formula; symmetry; theory; density of states at the Fermi level [per eV per atom]
NiPdAuZn; F-43m; DFT-r2SCAN; 0.51
MoTaW; #107; DFT-r2SCAN; 0.36
Ge2ScZn; #139; DFT-r2SCAN; 0.29
Au6Ba2SiZn; #225; DFT-r2SCAN; 0.26
Co2CuLa; #59; DFT-r2SCAN; 0.48
Ag3Ga2Zn7; #10; DFT-r2SCAN; 0.24
Ga2Ir2LaY; #164; DFT-r2SCAN; 0.56
ScPt9Ga2; P4/mmm; DFT-r2SCAN; 0.65
Hf2MoRu; #123; DFT-r2SCAN; 0.73
NpPS; #8; DFT-r2SCAN; 0.17
MoSc4Si3; #140; DFT-r2SCAN; 0.70
B6Cr2Pr; #71; DFT-r2SCAN; 0.33